r²SCAN gives Ta₂Cr₂CoNi (Amm2) a Ni 3d orbital occupancy per atom of 8.7 and an EF-referenced center of mass of the occupied Ni 3d partial DOS of -2.53 eV.
r²SCAN predicts that PdPt (Pmmn) has a Pd 4d orbital occupancy per atom of 9.2, an EF-referenced center of mass of the occupied Pd 4d partial DOS of -2.75 eV, a Pt 5d orbital occupancy per atom of 8.9 and an EF-referenced center of mass of the occupied Pt 5d partial DOS of -3.26 eV.
r²SCAN predicts that VCoAs (Pnma) has a V 3d orbital occupancy per atom of 4.0, a vanadium 3d band centre (filled states only, valence band top at zero) of -1.86 eV, a Co 3d orbital occupancy per atom of 8.0, a cobalt 3d band centre (filled states only, valence band top at zero) of -2.05 eV, an As 4s orbital occupancy per atom of 1.5 and an arsenic 4s band centre (filled states only, valence band top at zero) of -12.76 eV.
r²SCAN gives KAu(IO₃)₄ (P1) an O 2p orbital occupancy per atom of 4.9 and an oxygen 2p band centre (filled states only, valence band top at zero) of -2.22 eV.
r²SCAN gives LaBeGe₂ (Cmcm) a Ge 4p orbital occupancy per atom of 2.6 and an EF-referenced center of mass of the occupied Ge 4p partial DOS of -3.30 eV.
r²SCAN predicts that FrCuO₂ (Cmcm) has a Cu 3d orbital occupancy per atom of 9.0, a copper 3d band centre (filled states only, valence band top at zero) of -3.14 eV, an O 2p orbital occupancy per atom of 5.1 and an oxygen 2p band centre (filled states only, valence band top at zero) of -2.53 eV.
r²SCAN+rVV10 predicts that C₁₂H₂₀Cl₂CuN₄O₁₂ (P1̄) has a C 2p orbital occupancy per atom of 2.7, a carbon 2p band centre (filled states only, valence band top at zero) of -5.53 eV, an O 2p orbital occupancy per atom of 4.5, an oxygen 2p band centre (filled states only, valence band top at zero) of -3.99 eV, a Cl 3p orbital occupancy per atom of 1.4 and a chlorine 3p band centre (filled states only, valence band top at zero) of -8.25 eV.
r²SCAN+rVV10 gives Tb7IrBr12 (R-3) a Tb 5d orbital occupancy per atom of 1.8, a terbium 5d band centre (filled states only, valence band top at zero) of -3.37 eV, an Ir 5d orbital occupancy per atom of 7.7, an iridium 5d band centre (filled states only, valence band top at zero) of -3.08 eV, a Br 4p orbital occupancy per atom of 5.4 and a bromine 4p band centre (filled states only, valence band top at zero) of -5.39 eV.